| Crystal | Space group | System | Functional | Remark | Result | experimental value |
|---|---|---|---|---|---|---|
| tetragonal BaTa₂O₆ (barium tantalum oxide) | P4/mmm, No. 123 | - | B3PW91 | - | calculated largest energy gap near the Fermi level 3.897 eV; calculated HOMO-LUMO gap 3.897 eV | BaTa2O6 (orthorhombic): band gap 4.1 eV |
| Ru4Ir4Co | I4/mmm | neutral Ru vacancy, 27-atom cell | DFT-r2SCAN | - | mean radial shift ⟨Δr⟩ of the defect's first neighbours (negative if inward) 0.001 angstrom; max. displacement of host atoms 0.029 angstrom | - |
| orthorhombic K₃F₂Br(100) | Immm, No. 71 | 12.8 Å thick layer | DFT-HSE06 | - | calculated smallest valence-to-conduction band gap at the same k-point 4.804 eV | - |
| tetragonal Y₂Pd₃ZnSi₄ (yttrium palladium zinc silicide) | P-4m2, No. 115 | substitutional nickel on the palladium site (Ni_Pd) (5-fold site), 1 of 12 replaced | DFT-r2SCAN | - | cell length a 4.072 angstrom; lattice constant c 10.18 angstrom; ⟨d⟩ from the doped site to its 5 NNs 2.273 angstrom; volume change per atom -0.994 % | - |
| Ba2Ir2BGe2 | C2/m | neutral B-on-Ir antisite, 28-atom cell, from the pure elements | DFT-PBEsol | - | defect formation enthalpy ΔH_f 2.1 eV | - |
| TaMnTe2 | P21/c | sheet, 2 layers | rVV10 | - | mean nearest-neighbor separation 2.540 angstrom; thickness t measured between outermost atomic centres 12.26 angstrom; average interlayer spacing 7.572 angstrom | - |
| Cs4CuBr3 | Cmmm | - | PET-MAD-S 1.6 (machine-learned potential) | - | enthalpy of formation -1.5 eV per atom | - |
| TiAgIn | C2/m | (001) surface, 9.6 Å film | DFT (LDA) | doubtful: a label or description may not fit the structure that was computed | WF 4.6 eV | - |
| orthorhombic Sr₂HfTe₄ (strontium hafnium telluride) | Pbam, No. 55 | - | DFT-HSE06 | - | calculated E_gap 1.0 eV | - |
| tetragonal Co-Pt-Rh compound CoPt₂Rh₁₂ | I4/m, No. 87 | - | DFT-r2SCAN | - | cell volume per atom 14 Å³ per atom | - |
| trigonal Hf₂ZrS₃Se₃ | P31m, No. 157 | sheet, 1 monolayer | r2SCAN+D3(BJ) | - | energy of cleavage 0.3 J/m² | - |
| RbK₄F₅ (rubidium potassium fluoride) | - | (110) film, roughly 11 Å in thickness, corresponding to a {321} face of the cubic parent | HISS | - | electron affinity (EA) 0.7 eV | - |
| cubic InGa₆AlN₈ (indium gallium aluminum nitride) | F-43m, No. 216 | neutral copper interstitial (Cuᵢ), 32-atom simulation cell, with respect to the elemental phases | SevenNet-0 (machine-learned potential) | - | defect formation enthalpy ΔH_f 3.9 eV | - |
| tetragonal NdAuSb₂ (neodymium gold antimonide) | P4/nmm, No. 129 | - | BEEF-vdW | - | electronic density of states near the Fermi level (within about 0.2 eV) 1.022 states/eV per atom; spin polarisation of the electronic states near the Fermi level 59.82 %; largest local magnetic moment (spin contribution) 3.096 μ_B | - |
| triclinic HfTi₃CN₂ | P1, No. 1 | - | DFT-r2SCAN | - | cell volume per atom 12 Å³ per atom | - |
| tetragonal Ca₄BiTe₂Br(100) | I4/mmm, No. 139 | 15.7 Å thick layer | DFT-r2SCAN | - | electron affinity (EA) 2.6 eV | - |
| monoclinic SnGe₃Si | Cm, No. 8 | neutral missing germanium atom (v_Ge) (next to 3 Si and 1 Sn), calculated in a cell of 30 atoms | AM05 | - | electronic density of states near the Fermi level (within about 0.4 eV) 0.229 states/eV per atom | - |
| monoclinic In₂Ga₂STe₅ | Cm, No. 8 | neutral gallium interstitial (Gaᵢ), calculated in a cell of 30 atoms | DFT-r2SCAN | - | max. displacement of host atoms 0.882 angstrom | - |
| anti-K2NiF4-type K₄OBr₂(100) | - | 5.1 Å thick layer | DFT-PBEsol | - | electron affinity (EA) 1.4 eV | - |
| BaInTeO6 | P312 | neutral Ba interstitial, 27-atom cell | DFT-PBEsol | - | max. displacement of host atoms 0.398 angstrom | - |
| monoclinic Sr-Y-Pt compound Sr₃Y₂Pt₄ | C2/m, No. 12 | - | DFT-PBEsol | - | electronic density of states near the Fermi level (within about 0.4 eV) 0.566 states/eV per atom | - |
| monoclinic ScOF | P21/c | (010) surface, 7.7 Å film | DFT-PBEsol | - | IP 3.9 eV | - |
| Ba3Hf2BiO9 | P-3 | Y substituting for Ba (site 2 of 2), 1 in 9 | DFT-PBEsol | - | energy of substitution -1.2 eV | - |
| trigonal Sn₂As₂Se₅ | P-3m1, No. 164 | substitutional aluminum on the tin site (Al_Sn), 1 of 8 replaced | DFT-HSE06 | - | calculated largest energy gap near the Fermi level 0.488 eV; calculated HOMO-LUMO gap 0.000 eV | - |